First-principles data

With PBEsol+DMFT, we obtain for the (010) face of monoclinic CaMn2Bi2 intermetallic (P21/m) (d_slab = 6.1 Å) (remark: not the ground state) a largest long-lived d-shell local moment in the paramagnetic state of 3.756 Bohr magnetons and a largest instantaneous d-electron local moment of 3.853 Bohr magnetons.
Calculations on monoclinic lanthanum manganese fluoride LaMnF5 (C2/c) with PBEsol+DMFT (remark: not the ground state) yield a largest long-lived d-shell local moment in the paramagnetic state of 4.916 Bohr magnetons and a largest instantaneous d-electron local moment of 4.925 Bohr magnetons.
Calculations on neutral Cr_{Al} in AlCrMnO4 spinel (Imma) (28-atom simulation cell) with PBEsol+DMFT yield a largest long-lived d-shell local moment in the paramagnetic state of 4.808 Bohr magnetons and a largest instantaneous d-electron local moment of 4.827 Bohr magnetons.
Calculations on W_{Ta} (next to 3 Mo and 11 Ta) in rhombohedral Ta6Mo intermetallic (R-3m) (substitution level 1/24) with PBEsol+DMFT yield a largest long-lived d-shell local moment in the paramagnetic state of 0.113 Bohr magnetons and a largest instantaneous d-electron local moment of 1.740 Bohr magnetons.
Calculations on the (110) face of cubic ScIrCoSn intermetallic (F-43m) (d_slab = 6.7 Å) with PBEsol+DMFT yield a largest long-lived d-shell local moment in the paramagnetic state of 0.770 Bohr magnetons, a largest instantaneous d-electron local moment of 1.557 Bohr magnetons and a QP mass enhancement of 1.645.
With PBEsol+DMFT, we obtain for a nanosheet of titanium dichloride a largest long-lived d-shell local moment in the paramagnetic state of 0.053 Bohr magnetons and a largest instantaneous d-electron local moment of 1.557 Bohr magnetons.
Calculations on tetragonal yttrium manganese iridium silicide Y2MnIr4Si3 (P-4m2) with PBEsol+DMFT (remark: not the ground state) yield a largest long-lived d-shell local moment in the paramagnetic state of 3.152 Bohr magnetons and a largest instantaneous d-electron local moment of 3.409 Bohr magnetons.
With PBEsol+DMFT, we obtain for Mo_{Mg} in wurtzite magnesium telluride (substitution level 1/24) a largest long-lived d-shell local moment in the paramagnetic state of 3.702 Bohr magnetons and a largest instantaneous d-electron local moment of 3.818 Bohr magnetons.
Calculations on neutral V_{Ta} (6-fold site) in monoclinic CoTa6C3S6 (C2/m) (32-atom simulation cell) with PBEsol+DMFT yield a largest long-lived d-shell local moment in the paramagnetic state of 1.605 Bohr magnetons and a largest instantaneous d-electron local moment of 1.837 Bohr magnetons.
Calculations on L10 titanium aluminide with PBEsol+DMFT yield a largest long-lived d-shell local moment in the paramagnetic state of 0.295 Bohr magnetons and a largest instantaneous d-electron local moment of 1.658 Bohr magnetons.
With PBEsol+DMFT, we obtain for Si_{C} in trigonal In2V4CN (P-3m1) (substitution level 1/4) a largest long-lived d-shell local moment in the paramagnetic state of 0.284 Bohr magnetons and a largest instantaneous d-electron local moment of 1.861 Bohr magnetons.
Calculations on a nanosheet of triclinic manganese tantalum fluoride MnTa2F12 (P-1) (number of layers: 2) with PBEsol+DMFT yield a largest long-lived d-shell local moment in the paramagnetic state of 4.908 Bohr magnetons and a largest instantaneous d-electron local moment of 4.918 Bohr magnetons.
With PBEsol+DMFT, we obtain for a (110) surface slab of RuPt3 intermetallic (film thickness ~10 Å, {100}-oriented with respect to the parent cubic axes, Au in place of the outermost Pt) a largest long-lived d-shell local moment in the paramagnetic state of 0.992 Bohr magnetons, a largest instantaneous d-electron local moment of 1.832 Bohr magnetons and a QP mass enhancement of 1.493.
With PBEsol+DMFT, we obtain for Ge_{Si} (site 1 of 2) in tetragonal MoSi7C8 (I-4m2) (substitution level 1/14) a largest long-lived d-shell local moment in the paramagnetic state of 1.331 Bohr magnetons and a largest instantaneous d-electron local moment of 2.077 Bohr magnetons.
With PBEsol+DMFT, we obtain for Hf2Ni2GaSb (I-42d) a largest long-lived d-shell local moment in the paramagnetic state of 0.000 Bohr magnetons and a largest instantaneous d-electron local moment of 1.006 Bohr magnetons.
With PBEsol+DMFT, we obtain for Cl substituting for P in BaMnFeP2 (I-4m2) (1 in 10) a largest long-lived d-shell local moment in the paramagnetic state of 0.887 Bohr magnetons and a largest instantaneous d-electron local moment of 2.148 Bohr magnetons.